According to r2SCAN+rVV10, one Pt atom on free-standing graphene with a six-atom hole (one ring) (where it lands) has a QTAIM charge of Pt of 0.32 e, a μ_Pt (Hirshfeld) of 0.05 μB, a total magnetic moment of 1 μB and a minimum Pt–C distance of 1.88 Å.

At the DFT (r2SCAN) level, Pt migration by the vacancy mechanism in TaC (Fm-3m) (on C's site, paired with a vacancy of C) shows a Bader atomic charge of platinum in the transition-state configuration of -1.22 e, a transition-state platinum magnetic moment of 0.0 μB, a relaxation volume at the saddle point of 19.4 Å^3, a shortest Pt-C interatomic distance at the saddle point of 2.04 Å and a shortest Pt-Ta interatomic distance at the saddle point of 2.45 Å.